| Formula | Symmetry | Case | Theory | Remark | Surface energy σ [J/m²] |
|---|---|---|---|---|---|
| Hf4RuZn3 | P4/mmm, no. 123 | (110) facet, 11.5 Å slab | DFT (r2SCAN) | - | 1.94 |
| Ta2IrAl3 | P63/mmc | (10-10) surface, 8.9 Å film | PET-OMat-S (machine-learned potential) | - | 1.76 |
| Sr2CuGe2 | C2/m, no. 12 | (001) facet, 9.9 Å slab | DFT (r2SCAN) | - | 0.81 |
| AcAt3 | P6_3/m, no. 176 | (0001) facet, 4.9 Å slab | hybrid DFT (HSE06) | - | 0.07 |
| GaB2P2Sb | P3m1 | (11-20) surface, 3.6 Å film | hybrid DFT (HSE06) | doubtful: it includes the strain energy of another functional's geometry | 0.63 |
| V6Mo2Mn | C2/m, no. 12 | (001) facet, 12.6 Å slab | MS1 | doubtful: it includes the strain energy of another functional's geometry | 3.25 |
| PbCd2ZnSe4 | Cm, no. 8 | (010) facet, 8.5 Å slab | HSEsol | doubtful: it includes the strain energy of another functional's geometry | 0.20 |
| Sc5Ru4Rh | P4/mmm, no. 123 | (110) facet, 4.5 Å slab | HISS | doubtful: it includes the strain energy of another functional's geometry | 2.19 |